DFT results

## Bi4Sn4RbCs3 (space group Cm, No. 8), -1.5% strain applied along the [001] axis
r²SCAN results
strain-induced change in total energy: 0.922 meV atom⁻¹
applied uniaxial stress (σ > 0 for tension): -0.429 GPa

## TiZr8 (space group P6/mmm)
MACE-MPA-0 (machine-learned potential) results
ΔEf: 0.05 eV per atom